First-principles data

A neutral O vacancy defect in Na$_{2}$GeTeO$_{6}$ (space group #163) (O-rich conditions) was studied in r2SCAN meta-GGA, where its defect formation energy equals 3.01 eV.
A neutral O vacancy defect in Sr$_{4}$CaO$_{5}$ (space group #166) was studied in r2SCAN meta-GGA, where its vacancy-induced Δμ$_{tot}$ equals 0.00 Bohr magnetons.